Simulation summary

Calculations on zircon-type ThGeO4 with HSEsol yield a magnetic moment of 0.0 Bohr magnetons per atom. With r²SCAN, we obtain for Sr7Sb2O12 (No. 155) an atomic volume of 16 Å3/atom. With r²SCAN+rVV10, we obtain for the (0001) surface of TlAcS2 (R-3m) an ionization potential of 4.9 eV. With r²SCAN+D4, we obtain for TeSe2 (No. 164) an atomic volume of 28 Å3/atom. With GGA-PBEsol, we obtain for BaNbCN (No. 129) a computed band gap of 0.0 eV. Calculations on the (101) surface of Cu2ZnSiTe4 (I-4) with r²SCAN yield a surface energy γ of 0.4 J/m2. Calculations on KZr10O2N9 (P-3m1) with r²SCAN yield a formation energy of -2.1 eV per atom. Calculations on BaSrSi2N4 (No. 57) with HSE yield a computed lowest direct bandgap of 4.05 eV. With r²SCAN, we obtain for NiHg3 (Cmmm) a magnetic moment of 0.0 Bohr magnetons per atom. Calculations on Pb2HfO4 (No. 135) with an optimally tuned hybrid (PBE-based, with a spin-orbit correction) yield an offset of the lowest direct gap above the band gap, calculated with the optimally tuned hybrid of 0.05 eV. With r²SCAN, we obtain for SmPd2Pb (No. 225) (remark: 4f moments left out) a magnetic moment of 0.0 Bohr magnetons per atom. Calculations on ScSi (No. 63) with r²SCAN yield a compression modulus of 104 GPa.